First-principles data

[r²SCAN] 4H-SiC, H–O complex (H_i–O_i), 4H polytype, charge +1, on the C site with 4 Si at 1.88 to 1.90 Å: Bader charge on a single C atom at 0.8 Å from the defect centre = -0.83 e, Bader charge on a single Si atom at 1.6 Å from the defect centre = 2.82 e, average Bader charge of 2 Si atoms 2.3 Å from the defect center = 2.75 e, average Bader charge of 2 C atoms 2.5 Å from the defect center = -2.71 e, Bader charge on a single Si atom at 2.6 Å from the defect centre = 2.82 e, average Bader charge of 3 C atoms 3.0 Å from the defect center = -2.73 e
[r²SCAN] a-InGaZnO4 at a low density of 4.75 g/cm³, Zn atom (neighbours O at 1.89, 1.91, 1.96 and 2.16 Å; nearest metal In at 3.10 Å; 4.48 Å from the defect) at interstitial H (charge 0; as H on metal; nearest metals Zn at 1.7 Å, In at 2.6 Å, In at 2.8 Å, In at 3.0 Å and Ga at 3.2 Å) (remark: a learned potential made the glass; the structure isn't a minimum in HSE06; the isotropic part lacks core polarization; this form is never the stable one in HSE06): contact hyperfine coupling to the Zn-67 nucleus = 0.0 MHz, ⁶⁷Zn hyperfine principal value (smallest in magnitude) = -0.7 MHz, ⁶⁷Zn hyperfine principal value (intermediate in magnitude) = -1.6 MHz, principal ⁶⁷Zn HFCC (largest in magnitude) = 2.2 MHz
[rev-vdW-DF2] MoO2Br2* + Zn* → MoO2Br* + ZnBr* on Mo(110) (remark: this method puts whole depositions too far uphill): ΔE of reaction with adsorbates at infinite separation = 0.43 eV
[transition-state theory on rev-vdW-DF2//r2SCAN+rVV10] a-SiO2 with a Si-CH3 coverage of 4.1 nm⁻², (dimethylamino)trimethylsilane adsorbed, 1.45 nm² cell, gas at 10 Pa (remark: not checked against measurements; one patch of a glass that a learned potential made; the slab may have a lower form): log10(equilibrium coverage) of the molecularly adsorbed species at 250 °C, as a fraction of sites and with reactions neglected = -8.3
[harmonic transition-state theory on r2SCAN+rVV10//rev-vdW-DF2] reaction Al(CH3CH(CH2)CH3)2* + TiCpCl3* → Al(CH3CH(CH2)CH3)2Cl* + TiCpCl2* on Al-terminated γ-TiAl(110) (remark: the same calculation in rev-vdW-DF2 missed its lab check on barriers; the energy of spin polarization is rev-vdW-DF2's; only an estimate, as no saddle converged; the slab's lower magnetic state isn't used): 200 °C forward rate constant per site at unit coverages, log10(k/s⁻¹) = 5.9, 300 °C forward rate constant per site at unit coverages, log10(k/s⁻¹) = 6.8, 400 °C forward rate constant per site at unit coverages, log10(k/s⁻¹) = 7.5, log₁₀(k_−1/s⁻¹), reverse step, per site with θ = 1 for each reacting adsorbate, T = 300 °C = -1.3
[PBE0-D3(BJ)] gaseous TaF4I: molecular dipole = 1.39 D, highest occupied molecular orbital eigenvalue, ε_HOMO = -8.75 eV, calculated E_gap (HOMO-LUMO) = 5.82 eV, zero-point energy (ZPE) = 25.1 kJ mol⁻¹, S°(298 K) = 389 J/(mol K), harmonic ν̃ of the most intense IR band = 660 cm^-1
[r2SCAN+rVV10] polar o-phase (Pca21) HfO2 (111) film with 5 layers of metal ions and vacuum on both sides, polar axis c, 1×2 cell, with 3 × (F⁻ added on the positive face and O replaced by F on the negative face) per 90 Å² cell (remark: not checked against measurements; includes the effect of the field from its faces' net charge): excess stress per surface in the direction of the 7.11 Å cell edge (positive values tensile) = 5.19 N/m, excess stress per surface transverse to the 7.11 Å cell edge (positive values tensile) = 3.57 N/m, magnitude of the excess shear stress per face along the 7.11 Å cell edge = 0.30 N/m
[HSE06 on r2SCAN geometries] a-In–Ga–Zn–O with cation ratio In:Ga:Zn = 1:1:2, In atom (bonded to 5 O; 3.66 Å from the defect) at interstitial H (charge +1; as a hydroxyl; nearest metals Ga at 2.3 Å, Zn at 2.4 Å, Zn at 2.5 Å, Zn at 2.6 Å and In at 3.1 Å) (remark: such values missed their lab check, which had only other elements; a learned potential made the glass; the sign means little, as η is near 1): C_Q(¹¹⁵In) = 89 MHz
[r²SCAN] ZnO (P63mc) with Y on 6.25% of the Zn sites (2.6×10²¹ cm⁻³), periodic array of neutral dopants, at the undoped r2SCAN lattice, no spin-orbit coupling (remark: not checked against measurements): penetration of the Fermi level into the conduction band = 1.726 eV
[r2SCAN+rVV10] coincidence interface of tetragonal MoSi2(110) with TiN(001), matched at 6:12 surface cells, rotated by 1.7°, TiN strained by 2.7% and -3.8% (remark: the same calculation in r2SCAN missed its lab check; an idealized interface; the partner is strained, as a thick film wouldn't be): work of adhesion, Wad = 1.73 J m⁻²
[HSE06 on r2SCAN geometries] a-In–Ga–Zn–O with cation ratio In:Ga:Zn = 4:1:1, O atom (neighbours Ga at 1.87 Å (which has 5 O), In at 2.10 Å (6 O), In at 2.10 Å (5 O); 2.39 Å from the defect) at an O vacancy (charge +2; the missing O was bonded to 3 In and 1 Zn; nearest metals In at 2.4 Å, In at 2.4 Å, In at 2.5 Å, Zn at 2.5 Å and Zn at 3.2 Å) (remark: such values missed their lab check; a learned potential made the glass; the sign means little, as η is near 1): ¹⁷O quadrupolar coupling constant C_Q = 4.73 MHz, EFG asymmetry parameter η = 0.84
[r2SCAN+rVV10//rev-vdW-DF2] CHNC(CH3)NC* + O* → CNC(CH3)NC* + OH* on Ru(0001) (remark: the same calculation in rev-vdW-DF2 missed its lab check): activation barrier with respect to the separately adsorbed reactants = 1.59 eV
[r2SCAN-D4//ωB97X-D3(BJ)] the gas-phase silylation RhCl3 + Si2H6 → Rh(SiH3)Cl2 + SiH3Cl (remark: not checked against measurements; a ground state's spin is unsure): enthalpy of reaction at 298 K = -174.2 kJ mol⁻¹
[HSE06 (partly with r2SCAN force constants) + T-matrix and Boltzmann transport] BN (F-43m), Cl on N's site, charge +1, 1 unpaired electron, no free-carrier scattering, 1e20 defects/cm³ (remark: the same calculation in r2SCAN missed its lab check on dopants that give free carriers; the defect's scattering is probably a little low; leaves out scattering by the defect's spin or reorientation): lattice thermal conductivity κL at room temperature for a boundary mean free path of 20 nm = 55.4 W/m-K, lattice thermal conductivity κL at room temperature for a boundary mean free path of 100 nm = 132 W/m-K, lattice thermal conductivity κL at room temperature for a boundary mean free path of 1000 nm = 251 W/m-K
[HSE06] alpha-Ga2O3 (R-3c), Ni on Ga's site: shortest Ni–O separation, defect charge 0 = 1.91 angstrom, distance of the Ni atom from the lattice site, charge 0 = 0.12 angstrom, shortest Ni–O separation, defect charge -1 = 2.01 angstrom, distance of the Ni atom from the lattice site, charge -1 = 0.03 angstrom
[r2SCAN-D4//ωB97X-D3(BJ)] the gas-phase ion-pair formation e⁻ + TaHCl3 → TaHCl2⁺ + Cl⁻ + e⁻ (remark: not checked against measurements): thermodynamic energy threshold E_thr at 0 K = 8.86 eV